First-principles data

According to binary-encounter-Bethe (BEB) theory on Hartree-Fock orbitals with an ωB97M-V threshold, gaseous Nb(tBu)F4 (name: (tert-butyl)tetrafluoroniobium) (remark: not checked against measurements) has a Maxwellian EII rate coefficient at kT_e = 2 eV of 1.4e-16 m³/s, a Maxwellian EII rate coefficient at kT_e = 3 eV of 1.4e-15 m³/s, a Maxwellian EII rate coefficient at kT_e = 5 eV of 1.2e-14 m³/s and a Maxwellian EII rate coefficient at kT_e = 10 eV of 8.2e-14 m³/s.
According to binary-encounter-Bethe (BEB) theory on G0W0 levels//ωB97X-D3(BJ), gaseous AlH2(nPr) (name: dihydrido(propyl)aluminium) (remark: not checked against measurements) has a Maxwellian EII rate coefficient at kT_e = 2 eV of 3e-16 m³/s, a Maxwellian EII rate coefficient at kT_e = 3 eV of 2.7e-15 m³/s, a Maxwellian EII rate coefficient at kT_e = 5 eV of 1.9e-14 m³/s and a Maxwellian EII rate coefficient at kT_e = 10 eV of 9.6e-14 m³/s.